Computed values

Crystal	Symmetry	System	Functional	Remark	Result
orthorhombic Mg2Ag3In(010)	Cmmm, no. 65	13.9 Å thick	r2SCAN meta-GGA	-	average distance from each atom to its closest neighbor 2.839 Å; slab thickness between the outermost nuclei 11.98 Å; smallest interatomic separation 2.788 Å
Ca3PtGa3Sn2	P-62m	(10-10) surface, 6.2 Å film	r2SCAN meta-GGA	-	electronic density of states near the Fermi level (within about 0.2 eV) 0.714 states/eV per atom
tetragonal MgNi4As2	P42/mnm, no. 136	-	DFT (PBEsol)	-	lowest ω_opt(Γ) (< 0 if imaginary) 87.47 cm⁻¹
NaBa3Ru2O9	P63/mmc	Sb substituting for Ru, 1 in 4	r2SCAN meta-GGA	not the ground state	highest spin moment of any atom 1.302 μ_B
trigonal HfZr2Ru3(10-10)	P-3m1, no. 164	3.9 Å thick	DFT (PBEsol)	-	work function 3.8 eV
tetragonal Cr4Ru	I4/m, no. 87	-	DFT (PBEsol)	-	electronic density of states near the Fermi level (within about 0.2 eV) 1.149 states/eV per atom; GH 119.9 GPa; Young's modulus (Voigt–Reuss–Hill average) 316.3 GPa; elastic stiffness constant C11 448.3 GPa; elastic stiffness constant C12 228.8 GPa; elastic stiffness constant C13 199.8 GPa
tetragonal ScPtPd2	P4/mmm, no. 123	neutral platinum-on-palladium antisite defect (Pt_Pd), 32 atoms per supercell	r2SCAN meta-GGA	-	electronic density of states near the Fermi level (within about 0.4 eV) 0.665 states/eV per atom
β-Ge3N4	P63/m, no. 176	iridium-for-germanium substitution (Ir_Ge), sublattice concentration 1/18	HSE06 hybrid DFT	-	theoretical max. energy gap near EF 1.665 eV; theoretical electronic gap between occupied and empty levels 1.665 eV; net spin magnetization integrated over the cell 1 μ_B; highest spin moment of any atom 0.392 μ_B
rhombohedral Mn2Cr3AlSe8	R-3m, no. 166	-	MS-PBEl	-	magnetic moment 1.4 μ_B/atom
trigonal NbTi2SiC4(11-20)	P3m1, no. 156	4.9 Å thick	optB88-vdW	-	work function 4.1 eV
rhombohedral Au2Cu3	R-3m, no. 166	-	EAM (force field)	-	elastic stiffness constant C44 26.20 GPa; ν (Hill average) 0.374; longitudinal wave speed cL in a polycrystal 3.701 km/s; aggregate shear-wave velocity VS 1.659 km/s; θD from the mean sound velocity 226.8 K
orthorhombic TaMn2Co3(010)	Cmmm, no. 65	18.5 Å thick	WC	-	electronic density of states near the Fermi level (within about 0.2 eV) 0.617 states/eV per atom; spin polarisation in the vicinity of the Fermi level 23.49 %; highest spin moment of any atom 3.395 μ_B